Computed values

formula; space group; theory; result
Sr2VS4; #11; r²SCAN+rVV10; "average Bader charge of Sr 1.56 e; average Bader charge of V 1.53 e; average Bader charge of S -1.16 e"
KHg2Cl5; #63; r²SCAN+rVV10; "average Bader charge of K 0.87 e; average Bader charge of Hg 0.94 e; average Bader charge of Cl -0.55 e"